Simulation summary

At the optB86b-vdW on r²SCAN geometries level, solute Ti atoms in zirconium diboride (P6/mmm) (chemical-potential range limited by precipitation of the pure elements or by vacancies forming spontaneously, without other compounds as competing phases) (remark: the same calculation in r2SCAN missed its lab check; may not be converged with the cell's size; this route is in doubt) shows an equilibrium activation energy Q for diffusion via Zr vacancies in the Zr-rich limit, measured from its lowest-energy site of 11.12 eV and an equilibrium Ea for Zr-vacancy-assisted diffusion from the ground-state site, B-rich of 7.96 eV.
According to RPBE on rescaled r²SCAN geometries, the V_Pt–Ar complex in platinum dialuminide (Fm-3m) (Ar coordinated by 8 Al, vacancy formation energy included, Ar referenced to Ar gas and removed Pt to elemental Pt) (remark: not checked against measurements) has an energy of solution ΔE_sol (ZPE not included) of 6.42 eV and an E_sol incl. r2SCAN ZPE of 6.44 eV.